{"formula": "Mg4HfAg5", "sg": "P4/mmm", "case": "(101) surface, 12.5 Å film", "xc": "DFT-HSE06", "remark": "doubtful: it includes the strain energy of another functional's geometry", "surface formation energy [J/m^2]": 1.2}
{"formula": "SrCaCu4Al6", "sg": "P6/mmm", "xc": "vdW-DF3-opt1", "remark": "doubtful: it includes the strain energy of another functional's geometry", "excess enthalpy over a mechanical mixture of P6/mmm SrCu₂Al₃ and P6/mmm CaCu₂Al₃ [meV atom⁻¹]": 2.372}
{"formula": "Pb₂Sn₂SSe₃", "sg": "P4mm", "xc": "DFT-PBEsol", "G_VRH [GPa]": 29.72, "Young's modulus (Voigt–Reuss–Hill average) [GPa]": 74.70, "elastic stiffness constant C11 [GPa]": 96.73, "elastic stiffness constant C12 [GPa]": 59.47, "elastic stiffness constant C13 [GPa]": 8.25, "elastic stiffness constant C33 [GPa]": 117.6}
{"formula": "Hf₂AlN", "sg": "R3̄m", "xc": "DFT-r2SCAN", "density of electronic states g(E) within roughly 0.4 eV on either side of the Fermi level [states/eV per atom]": 0.335}